compound, symmetry, case, functional, result
W₂Mo₂Se₇Te, Pm, "+1.5% equibiaxial strain in (100), other strain components zero", rev-vdW-DF2, avg. NN distance rNN 2.566 Å; minimum distance from Te to its nearest neighbors 2.722 Å; longest center-to-vertex distance in the Te coordination polyhedron 2.730 Å
marcasite-type FeSe₂, Pnnm, (010) plane strained biaxially by -1%, PBE, lowest optical phonon frequency at Γ (imaginary shown as negative) 145.8 cm⁻¹
NbW₂Mo₃, Cmm2, -, PBE, calculated bandgap 0.00 eV
SrMgSe₂, R-3m, (0001) plane strained biaxially by -1.5%, r²SCAN+D3(BJ), calculated bandgap 2.75 eV